Simulation summary

- C solute diffusion along the fcc-Cu Σ7 (321)/[-111] symmetric tilt GB: PBEsol (remark: the same calculation in r2SCAN missed its lab check) E(substitutional C) − E(most stable C state there) 0.34 eV, E(C_i) − E(most stable C state there) 0.00 eV
- C interface diffusion at the Cu(111) ∥ β-Si3N4(0001) CSL interface, matched at 9:1 surface cells, rotated by 0°, Si3N4 strained by -0.3% and -0.3%: PBEsol (remark: the same calculation in r2SCAN missed its lab check; an idealized interface) E(substitutional C) − E(most stable C state there) 0.75 eV, E(C_i) − E(most stable C state there) 0.00 eV